Task: estimate the r²SCAN result for Ru3SrO9 [P2_1/m].
Answer: elastic shear modulus 85 GPa and elastic modulus 208 GPa